DFT results

When YCu$_3$Ga$_2$ (P6/mmm, no. 191) is calculated with DFT (PBEsol), the DOS within ~0.4 eV of E$_F$ is 0.469 states/eV per atom.
We ran r²SCAN+rVV10 on Ta on the Sc site in LaScNi$_4$ (F$\bar{4}$3m, no. 216) (site fraction 1/4) and found that its DOS within ~0.4 eV of E$_F$ is 0.757 states/eV per atom.
When Sc$_6$Al$_2$O (Fm$\bar{3}$m, no. 225) is calculated with HSE06 hybrid DFT, the DOS within ~0.4 eV of E$_F$ is 0.788 states/eV per atom.
We ran DFT-LDA on W on the Ta site (site 2 of 2) in K$_2$BaTa$_3$O$_9$ (P$\bar{3}$m1, no. 164) (site fraction 1/6) and found that its DOS within ~0.4 eV of E$_F$ is 0.158 states/eV per atom.
When FeNi6 (I4/mmm) is calculated with optB86b-vdW, the DOS within ~0.4 eV of E$_F$ is 1.351 states/eV per atom, the spin polarisation in the vicinity of the Fermi level is -53.25 % and the largest on-site spin moment is 2.491 Bohr magnetons.
When In on the Au site in Sr$_2$Pt$_3$AuGe$_4$ (P$\bar{4}$m2, no. 115) (site fraction 1/4) is calculated with WC, the DOS within ~0.4 eV of E$_F$ is 0.439 states/eV per atom.
We ran r2SCAN meta-GGA on Pb on the Ga site in Ta$_2$GaC MAX phase (P6$_3$/mmc, no. 194) (site fraction 1/8) and found that its DOS within ~0.4 eV of E$_F$ is 0.361 states/eV per atom.
When Hf$_2$STe$_3$ (Pm, no. 6) is calculated with HSE06+D3(BJ), the DOS within ~0.4 eV of E$_F$ is 0.118 states/eV per atom.
When Ti5Ir6Zn (C2/m) is calculated with HSE06 hybrid DFT, the DOS within ~0.4 eV of E$_F$ is 0.419 states/eV per atom.
When a neutral Ni-on-Zr antisite in ZrFeNiSi$_2$ (I$\bar{4}$m2, no. 119) (supercell of 25 atoms) is calculated with PBEsol+SOC, the DOS within ~0.4 eV of E$_F$ is 0.651 states/eV per atom.
We ran r2SCAN meta-GGA on a neutral Ti vacancy (7-fold site) in Ti5Sn4 (P63/mcm) (36-atom cell) and found that its DOS within ~0.4 eV of E$_F$ is 0.778 states/eV per atom.
When BaSr$_2$Ag$_6$ (P6/mmm, no. 191) is calculated with optPBE-vdW, the DOS within ~0.4 eV of E$_F$ is 0.404 states/eV per atom.
We ran SCAN+rVV10 on Ba$_4$As (Pm$\bar{3}$m, no. 221) and found that its DOS within ~0.4 eV of E$_F$ is 1.044 states/eV per atom.
When CaY3Zr2N6 (C2/m) is calculated with DFT (PBEsol), the DOS within ~0.4 eV of E$_F$ is 0.141 states/eV per atom.
When a neutral Pt-site vacancy (site 1 of 4) in Mn$_2$Pt$_9$Pd (P4/mmm, no. 123) (supercell of 48 atoms) is calculated with DFT (PBEsol), the DOS within ~0.4 eV of E$_F$ is 1.081 states/eV per atom, the spin polarisation in the vicinity of the Fermi level is 19.97 % and the largest on-site spin moment is 3.748 Bohr magnetons.
We ran DFT (PBEsol) on a neutral Ti-site vacancy (site 2 of 2) in Ti$_3$NbPt$_{12}$ (P4/mmm, no. 123) (supercell of 32 atoms) and found that its DOS within ~0.4 eV of E$_F$ is 0.533 states/eV per atom.